Calculated properties

When Sr on Si's site in beta-Si3N4 in P63/m (charge -2, Sr relaxed off the site, like an interstitial beside a vacancy) is calculated with hybrid DFT (HSE06) (remark: its small supercell probably lowers the symmetry), the on-site spring constant k_min of strontium in the most compliant direction is 6.4 eV/Å², the middle eigenvalue of the on-site force-constant matrix of Sr is 10.8 eV/Å² and the on-site force constant of Sr along the stiffest direction is 21.7 eV/Å².